Calculated properties

VWCN (R3m) (+1% uniaxial strain along [0001]) was studied in r2SCAN, where its V/N equals 10 Å³ per atom. Within PBEsol, NiCuIn3 (P3m1) (-1.5% uniaxial strain along [1-100]) is found to have a V/N of 18 Å³ per atom. Co2VSi (Fm-3m) was studied in PET-OMat-S (machine-learned potential), where its V/N equals 11 Å³ per atom. NbV3O8 (Cmmm) was studied in MACE-MPA-0 (machine-learned potential), where its V/N equals 11 Å³ per atom.